DFT results

Task: estimate the HSE06 on r2SCAN geometries result for an In atom (neighbours O at 2.05, 2.07, 2.08, 2.10 and 2.30 Å; nearest metal In at 3.39 Å; 5.14 Å from the defect) at an O vacancy (charge +1; the missing O was bonded to 2 In and 1 Ga; nearest metals In at 1.9 Å, In at 2.0 Å, Ga at 2.1 Å, Ga at 2.9 Å and In at 3.5 Å) in a-InGaZnO4 at a low density of 5.24 g/cm³ (remark: a learned potential made the glass; this form is never the stable one in HSE06).
Answer: integrated s spin density within the atom's PAW sphere 0.003 electrons, p-electron spin moment of the atom within its PAW sphere 0.003 electrons and d-projected spin population within the atomic PAW sphere 0.001 electrons